DFT results

RPBE ΔSCF on r2SCAN+rVV10 geometries run on pristine (001) facet of C54-type TiSi2, surface Ti atom (bonded to H and 8 Si, and to Si of the adsorbate; level with the adsorbate-free surface's top heavy atom) beside intact adsorbed trisilylamine, at a coverage of 0.64/nm² (remark: its lab check passed, but had no case like this; the thin slab distorts; the surface is metastable, as it has a lower form; its calibration, in a metal, may not carry over; at best metastable, as a reacted form is lower; a bond of the surface opens) finished: Ti 2p3/2 core-level binding energy relative to EF (calibrated against one experimental peak) = 453.83 eV
PBEsol ΔSCF on r2SCAN+rVV10 geometries run on bare TiN(100), surface Ti atom (bonded to 5 N, and to O of the adsorbate; level with the adsorbate-free surface's top heavy atom; one of 3 alike) beside reacted MeSO3H (split into CH3O2S (on Ti) and OH (on Ti)), coverage 0.86 per nm² (remark: its lab check passed, but had no case like this; its calibration, in a metal, may not carry over; other products may be lower) finished: Ti 2p3/2 core-level binding energy relative to EF (calibrated against one experimental peak) = 455.11 eV